Al4As4CdTe (R3m) by mBEEF (remark: doubtful) → average electron effective mass 0.37 mₑ
Ba2SrAl2As4 (C2/m) by r²SCAN → average electron effective mass 0.32 mₑ
ordered Ta0.5Nb0.5CoSi (P-4m2) by TASK → average electron effective mass 0.25 mₑ
Ga2O4ScSe2Y (I4mm) by TASK → average electron effective mass 0.29 mₑ